First-principles data

MnFe6Pt3Ni4 in P4mm, Co_Fe defect (site 4 of 6), 16.7% Co by HISS (remark: doubtful: the cell isn't fully relaxed) => near-Fermi-level density of states (DOS, window half-width ≈ 0.4 eV) 0.273 states/eV per atom, spin polarisation of the electronic states near the Fermi level -22.03 %, net spin magnetisation per cell 27.08 μ_B, highest spin moment of any atom 4.141 μ_B
Zr3NbS8 in R-3m, neutral S interstitial, 24-atom cell by LDA => near-Fermi-level density of states (DOS, window half-width ≈ 0.4 eV) 0.363 states/eV per atom
Ag3Cu2 in R-3m, neutral Vac_Cu defect, 35-atom cell by LDA => near-Fermi-level density of states (DOS, window half-width ≈ 0.4 eV) 0.290 states/eV per atom
Ca2NiC2 in P-3m1, neutral Vac_Ni defect, 30-atom cell, from the pure elements by PBEsol => formation energy 1.83 eV
LiAlTe2 in I-42d by LAK (remark: doubtful: it includes the strain energy of another functional's geometry) => heat of formation -0.79 eV atom⁻¹
In2AlP2As in P3m1, neutral Al_In defect (site 3 of 4), 48-atom cell by HSE06 => calculated largest gap near EF 1.443 eV, calculated energy gap between occupied and unoccupied states 1.443 eV
In2Ga2S5Se(1 0 0) slab in C2, 4.6 Å film by r2SCAN => calculated VBM–CBM gap 1.15 eV
Hf5C4N in I4/m, (110) surface, 10.3 Å film by HSE03 (remark: doubtful) => vacuum work function 3.36 eV
MgYAlGe2 in P3m1, As_Ge defect (next to 1 Al, 3 Mg and 3 Y), 1 in 12 by PBEsol (remark: doubtful) => near-Fermi-level density of states (DOS, window half-width ≈ 0.4 eV) 0.184 states/eV per atom
SiO2 in I4_1/amd, N_O defect (site 1 of 3), 6.25% N by HSE06 => calculated largest gap near EF 3.495 eV, calculated energy gap between occupied and unoccupied states 2.757 eV, net spin magnetisation per cell 1 μ_B, highest spin moment of any atom 0.613 μ_B; vs experiment: undoped SiO2 (amorphous, fused silica): band gap = 9.0 eV (298 K)
Sc2Rh4Ag2B in I4/mmm by MACE-MPA-0 (machine-learned potential) => stiffness matrix element C44 36.67 GPa, Hill-averaged Poisson ratio 0.359, longitudinal wave speed cL in a polycrystal 4.844 km/s, polycrystalline transverse sound velocity 2.271 km/s, Debye temperature derived from elastic moduli 306.8 K
HfPd6In in P4/mmm, neutral Pd_Hf defect, 32-atom cell, from the pure elements by r²SCAN+SOC => formation energy 4.06 eV
TaMoSi(10-10) slab in P-62m, 11.9 Å film by PBEsol => surface energy γ 3.03 J m-2
ScPdP(10-10) slab in P-62m, 5.7 Å film by PET-OMAD-S (machine-learned potential) => surface energy γ 1.73 J m-2
Ta3MoSi2 in Fmm2, neutral Si_Mo defect, 36-atom cell, from the pure elements by r2SCAN => formation energy 1.81 eV
BaPt4In6(0 0 1) slab in I-42m, 14.9 Å film by HSE06 => calculated VBM–CBM gap 0.00 eV
Hf3Mn2Fe in P4/mmm by PBEsol => a-axis lattice constant 3.113 Å, lattice constant c 9.354 Å, ρ 12.84 g/cm3, ⟨dNN⟩ 2.696 Å, shortest interatomic distance 2.693 Å
Ca3NbN3 in Cmcm, O substituting for N (6-fold site), 1 in 12 by r2SCAN (remark: doubtful: the moment doesn't fit the electron count, so bands are partly filled on this k-mesh) => net spin magnetisation per cell 0.602 μ_B, highest spin moment of any atom 0.030 μ_B
Rh2NiIn3(10-10) slab in P-3m1, 11.6 Å film by r2SCAN => near-Fermi-level density of states (DOS, window half-width ≈ 0.2 eV) 0.527 states/eV per atom
YSc3Al2N6 in C2/m, neutral Vac_Sc defect (site 1 of 2), 36-atom cell, from the pure elements by HSE06 (remark: doubtful: it includes the strain energy of another functional's geometry) => formation energy 11.65 eV
Co2Ni2Cu, (10-10) thin film, about 8 Å thick (on the ordered crystal's own axes), with Pd for the outermost Ni by PBEsol => near-Fermi-level density of states (DOS, window half-width ≈ 0.2 eV) 1.014 states/eV per atom, spin polarisation of the electronic states near the Fermi level -64.76 %, highest spin moment of any atom 1.922 μ_B
Sr2Cu3InSn4 in P-4m2, Li_Cu defect (5-fold site), 1 in 12 by SOGGA11 => near-Fermi-level density of states (DOS, window half-width ≈ 0.4 eV) 0.331 states/eV per atom
UGa3 in Pm-3m, neutral B_i defect, 32-atom cell by HSE06 => near-Fermi-level density of states (DOS, window half-width ≈ 0.4 eV) 0.319 states/eV per atom, net spin magnetisation per cell 0.000 μ_B, highest spin moment of any atom 2.274 μ_B
FeIr3 in P4/mmm, Ca_Fe defect, 1 in 8 by MACE-MPA-0 (machine-learned potential) => substitution energy E_sub 0.71 eV